DFT results

crystal & space group & functional & remark & result \\
\hline
ZnHg₂SSe₂ & Cmc2₁, No. 36 & DFT (PBEsol) & without LO-TO splitting & highest phonon wavenumber at q = 0 (without LO–TO splitting) 305 cm⁻¹ \\
CdHgMg₄S₆ & P3m1, No. 156 & DFT (PBEsol) & - & Debye temperature from elastic wave velocities 256.7 K \\